DFT results

At the RPBE//rev-vdW-DF2 level, the reaction Mo(CH2CHCH2)Cp(CO)* → Mo(CH2CHCH2)(Cp)* + CO* on Mo(321) (remark: this method puts whole depositions too far uphill) shows a reaction energy at infinite separation of the adsorbed species of 0.03 eV.

According to rev-vdW-DF2, the reaction Ru(chd)(CO)3* → Ru(CO)3* + chd* on Ru(10-15) (chd: 1,3-cyclohexadiene) (remark: this method puts whole depositions too far uphill) has a reaction energy at infinite separation of the adsorbed species of -1.66 eV.